Computed values

| compound | system | theory | result |
|---|---|---|---|
| gas-phase adduct of AlF3 with HCOOH preceding protonolysis to Al(HCOO)F2 and HF | singlet | ωB97X-D3(BJ) | ΔS(298 K, 1 bar) relative to separated reactants -163.1 J/(mol K); total Hirshfeld charge of the reactant 1 fragment -0.25 e |
| reactant complex of the gas-phase reaction MoCp2 + HOSiH2OSiH2OH → MoH(OSiH2OSiH2OH)Cp2 | triplet; second reactant: a molecular model of a pair of neighbouring silanols; surface modeled: silica | ωB97X-D3(BJ) | ΔS(298 K, 1 bar) relative to separated reactants -182.2 J/(mol K); total Hirshfeld charge of the reactant 1 fragment 0.14 e; total spin population on the atoms of the first reactant 1.93 |
| pre-reaction complex of the gas-phase ligand exchange In(CH3)3 + SiH3N(CH3)2 → In(N(CH3)2)(CH3)2 + SiH3CH3 | singlet | ωB97X-D3(BJ) | ΔS(298 K, 1 bar) relative to separated reactants -191.0 J/(mol K); total Hirshfeld charge of the reactant 1 fragment -0.22 e |
| initial complex formed between WO2Cl2 and SiF2 in the gas phase en route to the insertion product WO2(SiClF2)Cl | singlet | ωB97X-D3(BJ) | ΔS(298 K, 1 bar) relative to separated reactants -166.3 J/(mol K); tungsten–fluorine interatomic distance for the additional bond joining the reactants 2.33 Å; order of the additional tungsten-fluorine bond between the two reacting species from Mayer analysis 0.21; oxygen–silicon interatomic distance for the additional bond joining the reactants 1.98 Å; order of the additional oxygen-silicon bond between the two reacting species from Mayer analysis 0.53; total Hirshfeld charge of the reactant 1 fragment 0.12 e |
| intermediate in the gas-phase exchange of ligands between HfF4 and TiCl4 to give HfClF3 and TiCl3F | singlet, with both the old and the new bonds | ωB97X-D3(BJ) | ΔS(298 K, 1 bar) relative to separated reactants -142.3 J/(mol K); total Hirshfeld charge of the reactant 1 fragment -0.07 e |
| reactant-complex minimum on the gas-phase potential energy surface for SiCl(CH3)3 + HOSiH2OSiH2OH → Si(CH3)3(OSiH2OSiH2OH) + HCl | singlet; second reactant: a molecular model of a pair of neighbouring silanols; surface modeled: silica | ωB97X-D3(BJ) | ΔS(298 K, 1 bar) relative to separated reactants -161.8 J/(mol K); total Hirshfeld charge of the reactant 1 fragment 0.10 e |
| intermediate in the gas-phase exchange of ligands between NbI5 and AlCl3 to give NbClI4 and AlCl2I | singlet, with both the old and the new bonds | ωB97X-D3(BJ) | ΔS(298 K, 1 bar) relative to separated reactants -173.9 J/(mol K); total Hirshfeld charge of the reactant 1 fragment 0.23 e |
| reactant complex (RC) of the oxidative addition Ni(PF3)3(g) + Si2H6(g) → Ni(SiH3)2(PF3)3(g) | singlet | ωB97X-D3(BJ) | ΔS(298 K, 1 bar) relative to separated reactants -169.7 J/(mol K); nickel–hydrogen interatomic distance for the additional bond joining the reactants 1.58 Å; order of the additional nickel-hydrogen bond between the two reacting species from Mayer analysis 0.36; total Hirshfeld charge of the reactant 1 fragment -0.01 e |